With r²SCAN molecular dynamics, we obtain for the recoil ejection of Al from the surface of AlN(10-10) with one OH on each top Al and one H on each top N (kick along the outward normal to the Al atom, which has 4 Al-N bonds to the surface and lies 3.09 Å below the highest atom, 0.93 nm² cell at 0 K, one trajectory after a recoil of 24.74 eV) an atomic-sphere magnetic moment of the Al at t = 33.95 fs of 0.14 Bohr magnetons, an atomic-sphere magnetic moment of the Al at t = 40.93 fs of 0.00 Bohr magnetons, an atomic-sphere magnetic moment of the Al at t = 48.95 fs of 0.00 Bohr magnetons, an atomic-sphere magnetic moment of the Al at t = 57.21 fs of 0.00 Bohr magnetons, an atomic-sphere magnetic moment of the Al at t = 68.11 fs of 0.00 Bohr magnetons and an atomic-sphere magnetic moment of the Al at t = 81.44 fs of 0.04 Bohr magnetons.

Calculations on Sc in place of one Cu atom 4.1 Å below the Cu(111) surface with BEEF-vdW on rescaled rev-vdW-DF2 geometries (remark: the same calculation in rev-vdW-DF2 missed its lab check on pure metals) yield a ΔE_sub (Sc from Sc(s), Cu to Cu(s)) of -0.24 eV.

With PBEsol on r²SCAN geometries, we obtain for diffusion of interstitial palladium in hexagonal NV [P-6m2] (remark: not checked against measurements) an activation energy for migration in three dimensions of 1.11 eV, a formation energy of the highest transition state for Pd migration, referenced to bulk Pd of 14.31 eV, an energy of the true interstitial relative to the lowest-energy configuration, in which it occupies a host site of 0.39 eV and an activation energy for migration as a true interstitial, with no stop on a host atom's site of 1.77 eV.

With harmonic transition-state theory on rev-vdW-DF2, we obtain for CCCHCCF2* → CCCHCCF* + F* on Al/Cu-terminated θ-CuAl2(101) (remark: this method missed its lab check on barriers; the saddle has no imaginary mode on a rigid slab) a log10 of the forward rate coefficient in s⁻¹ at 200 °C of 6.5, a log10 of the forward rate coefficient in s⁻¹ at 300 °C of 7.5, a log10 of the forward rate coefficient in s⁻¹ at 400 °C of 8.3 and a common logarithm of the rate constant of the back reaction in s⁻¹ per site, at 300 °C and unit coverages of -5.9.

With optB88-vdW//rev-vdW-DF2, we obtain for the reaction H2* + Cl* → HCl* + H* on Al-terminated D023-ZrAl3(110) (remark: not checked against measurements) a reaction energy with each species adsorbed separately of 1.39 eV.

With r2SCAN meta-GGA, we obtain for C bound to the Al vacancy in tetragonal AlN2Ti [I4_1/amd] (C next to 1 N, host N displaced off the lattice sites) an energy quantum of the softest of the three localised carbon vibrations with the host held fixed of 37 meV, a C vibrational energy ħω (middle of three modes, frozen host lattice) of 64 meV and a highest C vibrational frequency ħω in the rigid-lattice approximation of 182 meV.

With r²SCAN+rVV10, we obtain for the band of the Mo-O stretch of O bonded to Mo and Si (mixed with the Si-O stretch of O bonded to Mo and Si; one mode per cell) at the reacting site after the step O-MoCl4* + AlMe3 → O-MoMeCl3* + AlMe2Cl (earlier: MoCl5 binds at O-H and loses Cl as HCl) on α-cristobalite SiO2(101) with 4.9 single silanols per nm² (1.6 nm² cell) (remark: the product may have lower forms) an average length of the bonds undergoing the stretching vibration of 1.797 Å, a longitudinal interatomic force constant (Cartesian IFC) of the bond of 28.6 eV/Å² and a fraction of the band's vibrational character from the assigned motion of 51 %.

Calculations on a beryllium substitutional on zirconium (Be_Zr) in monoclinic O2Zr (charge -1, spin 1/2, about C1 symmetry, nucleus: Zr with 7 O at 2.03 to 2.29 Å, 4.25 Å from the atom with the most spin) with DD-PBE0 on HSE06 geometries (remark: this charge is never the stable one) yield a C_Q(⁹¹Zr) of 25.1 MHz and an integrated spin magnetization in the atom's Voronoi volume of 0.009 electrons.

With rev-vdW-DF2//r²SCAN+rVV10, we obtain for the (11-20) face of 4H-SiC, initially bare, after uptake of 18.6 F per square nanometre (1.07 nm² cell) (remark: a rebuilt layer, which a real surface needn't reach; r2SCAN+rVV10 missed its lab check on level shifts) a surface-modification-induced change in vacuum level relative to the electrostatic potential at the slab center of 1.51 eV.

With rev-vdW-DF2, we obtain for the band of the antisymmetric Mo-F stretch of F bonded to Mo (3 modes per cell) at the reacting site before the step O-MoF5* + H2O → O-MoF4(OH)* + HF (earlier: MoF6 binds at O-H and loses F as HF) on hydroxyl-covered (0001) face of alpha-Al2O3 with 15.3 bridged OH groups/nm² (1.4 nm² cell) (remark: such values missed their lab check in r2SCAN+rVV10; less sure, as it couples to atoms that were held) an intensity-weighted band centre (harmonic) of 596 cm^-1.

With r2SCAN meta-GGA, we obtain for O-site N near the a-SiO2/a-InGaZnO4 interface (0.3 Å into the amorphous SiO2 from interface 1, at a site bonded to 1 In + 1 Si + 1 Zn, Fermi level at the VBM of amorphous InGaZnO4, against N2 molecules and O2 molecules) (remark: one site in one model; includes a wider rearrangement of the stack; not converged with the cell's size; an unsure charge correction; its depth differs with its charge; not checked against measurements) a defect formation energy in charge state +5 of 0.43 eV.

With RPBE//rev-vdW-DF2, we obtain for (CH3)2NNH2 on Me-amd-precovered Ir(111) (2.5 Me-amd/nm²) (1.61 nm² cell, Me-amd: N,N'-dimethylacetamidinate) (remark: the same calculation in rev-vdW-DF2 missed its lab check on clean surfaces; the clean surface's cell may differ in width) a shift in adsorption energy vs. the clean surface (positive if weaker) of 1.15 eV.